| Compound | Space group | System | Theory | Remark | Result |
|---|---|---|---|---|---|
| migration of the complex of substitutional Mn and a vacancy on Al sites along the Σ3 (111) symmetric tilt grain boundary about [11̄0] in CsCl-structured RhAl | - | - | PBEsol | not checked against measurements | segregation energy from the same defect in bulk RhAl (negative if bound) -1.00 eV |
| HCOOH adsorbed on Ru(0001) precovered with 3.1 Me-amd per nm² | - | 1.59 nm² cell, Me-amd: N,N'-dimethylacetamidinate | rev-vdW-DF2 | this method missed its lab check on clean surfaces | adsorption energy (negative if bound) -0.46 eV |
| zinc-blende GaP | F-43m | Mg on Ga's site next to Si on Ga's site, charge 0, atom: P with 1 Si at 2.24 Å, 2 Ga at 2.37 Å and 1 Mg at 2.50 Å, 2.2 Å from the defect | r2SCAN | - | Bader charge of P (ground state) -1.30 e; change in the Bader charge of P (from the perfect crystal) -0.50 e |
| amorphous Ga₂O₃ | - | O atom (neighbours Ga at 1.84 Å (which has 4 O), Ga at 1.87 Å (4 O), Ga at 1.94 Å (4 O)), undefected host, quenched structure no. 7, broadening width 1 eV, energies corrected to reproduce the experimental peak in ZnO | r²SCAN with a full core hole | not checked against measurements; a learned potential made the glass | peak cross-section of the O K-edge absorption (1st of 2 peaks) 1.50 Mb; peak cross-section of the O K-edge absorption (2nd of 2 peaks) 0.43 Mb |
| amorphous HfO₂ surface with 6.7 nm⁻² OH, modified by OH→Br replacement at 6.7 nm⁻² | - | recoil ejection of HfBr2 from the surface, outward normal recoil of the whole HfBr₂ group, 2 Hf-O and 1 Hf-Br bonds to the surface, Hf 2.07 Å below the highest atom, 1.19 nm² cell at 0 K | r2SCAN | a learned potential made the glass | mean Bader charge of the O bonded to it (before the kick) -1.31 e |
| wurtzite GaN | P63mc | interstitial F next to interstitial H, net spin 0 μB at charge +2 and 1 μB at charge +1 | HISS | the same atoms are lower as another defect; a lower electronic state was found; it has rearranged away from the named sites; such values missed their lab check | relaxation energy (charge +2, from the geometry of charge +1) 3.20 eV |
| AuAl2 | Fm-3m | Nb migration by the vacancy mechanism, on Al's site, paired with a vacancy of Al | optB86b-vdW on r²SCAN geometries | the same calculation in r2SCAN missed its lab check | activation energy of diffusion at a fixed vacancy concentration 0.90 eV |
| gas-phase dissociation ScCl2(OtBu)⁺ → ScCl(OtBu)⁺ + Cl | - | - | ωB97M-V//ωB97X-D3(BJ) | not checked against measurements | dissociation energy at 0 K 1.87 eV |
| niobium carbide | Fm3̄m | Naᵢ diffusion | r2SCAN | - | Bader charge of Na (in the lowest state) 0.64 e; magnetic moment of Na (in the lowest state) 0 μB; relaxation volume (in the lowest state) 17.7 Å³; shortest Na-C distance (in the lowest state) 2.26 Å; shortest Na-Nb distance (in the lowest state) 2.41 Å |
| amorphous InGaO_x (In/Ga = 2/1) | - | Ga atom (with a share of the trapped electrons; neighbours O at 1.86, 1.88 and 1.89 Å; nearest metal In at 2.86 Å; 1.56 Å from the defect) at an O vacancy (charge 0; the missing O was bonded to 2 In and 1 Ga; nearest metals Ga at 1.6 Å, In at 1.9 Å, In at 2.6 Å, Ga at 3.1 Å and In at 3.6 Å) | HSE06 on r²SCAN geometries | such values missed their lab check; a learned potential made the glass | quadrupole coupling C_Q of ⁷¹Ga -9.3 MHz; field-gradient asymmetry η 0.20 |
| initially bare hexagonal La2O3(0001), after adsorbing 5.8 HCl per nm² | - | removal of one surface atom as LaCl3(g), 1.20 nm² cell | rev-vdW-DF2//r²SCAN+rVV10 | not checked against measurements; a rebuilt layer, which a real surface needn't reach; an upper bound | removal energy (at the easiest site found, with any ligands taken from the surface) 5.53 eV |
| zinc-blende gallium arsenide | F4̄3m | interstitial vanadium diffusion, path: the lowest for long-range travel, charge +2 | PBEsol | - | migration barrier 1.25 eV |